We ran ωB97M(2)//PBE0-D3(BJ) on the gas-phase reaction Si3H8 → Si(SiH3)2 + H2 (remark: the same calculation in ωB97M-V missed its lab check; the saddle lies below the separated products) and found that its single-step enthalpy barrier at 298 K is 201.9 kJ mol⁻¹.
When C on Nb's site in B-Nb2O5 (C2/c) (in the growth that favours it most, with chemical potentials relative to the elements of -1.89 eV for C and -7.36 eV for Nb) is calculated with r2SCAN with HSE06 band edges (remark: not checked against measurements), the formation energy at the VBM for charge state +3 is -2.12 eV, the formation energy at the VBM for charge state +2 is -0.15 eV, the formation energy at the VBM for charge state +1 is 1.73 eV, the formation energy at the VBM for charge state -1 is 4.40 eV and the defect formation energy with EF halfway between the VBM and CBM is 2.37 eV.
When silicon nitride (Si3N4) (P6_3/m) (β-Si3N4 structure, (01-10)[0001] shear, other stress components relaxed) is calculated with r2SCAN, the lowest zone-center optical phonon frequency at 23.1% shear strain (negative if imaginary) is 5.35 THz.
We ran r2SCAN+rVV10 on the reaction Sc (adatom) + Al (top layer) → Sc (top layer) + Al (adatom) (incorporation of an adatom) on clean AlN (11-20) (1.07 nm² simulation cell) (remark: includes a rearrangement of the surface) and found that its d_avg(Sc–host) for the bonds of top-layer Sc is 2.06 Å.